| crystal | symmetry | method | result | observed |
|---|---|---|---|---|
| BaZrWN4 | Pnma, No. 62 | r2SCAN | total magnetic moment per atom 0.0 Bohr magnetons per atom | - |
| layered perovskite Cs3Sb2Br9 | - | HSE06 | total magnetic moment per atom 0.0 Bohr magnetons per atom | - |
| Mn3Si | Fm-3m | r2SCAN | volumetric mass density 7.12 g/cm3; energy relative to competing phases 80 meV atom⁻¹; cohesive energy Ec 3.79 eV atom⁻¹; density of states at the Fermi level 0.52 per eV per atom | density 6.6 g/cm³ (cubic, theoretical density) |
| Sc3O4 | C2/c, No. 15 | r2SCAN | volumetric mass density 3.72 g/cm3; energy relative to competing phases 54 meV atom⁻¹; cohesive energy Ec 6.97 eV atom⁻¹ | - |
| SrY2SnTe2 | P-3m1, No. 164 | r2SCAN | G 31 GPa; Young's modulus of elasticity 76 GPa | - |
| W4Si3 | P4/nmm, No. 129 | r2SCAN | volumetric mass density 13.60 g/cm3; energy relative to competing phases 7 meV atom⁻¹; cohesive energy Ec 6.75 eV atom⁻¹; density of states at the Fermi level 0.22 per eV per atom | - |
| V2Mn3 | C2/m, No. 12 | r2SCAN | K0 95 GPa | - |
| MnHf3Te4 | P-3m1 | r2SCAN+rVV10 | average volume per atom 28 A^3/atom | - |
| Sc4C3 | R-3m, No. 166 | r2SCAN | total magnetic moment per atom 0.0 Bohr magnetons per atom | - |
| Pt2TiGe | Imm2, No. 44 | r2SCAN | volumetric mass density 12.50 g/cm3; energy relative to competing phases 118 meV atom⁻¹; cohesive energy Ec 5.73 eV atom⁻¹; density of states at the Fermi level 0.48 per eV per atom | - |
| Al2WO6 | P-31m, No. 162 | HSE06 | formation energy per atom -2.6 eV atom⁻¹ | - |
| Sc2ZrFe3Ge3 | Pnma, No. 62 | PBEsol | K0 153 GPa | - |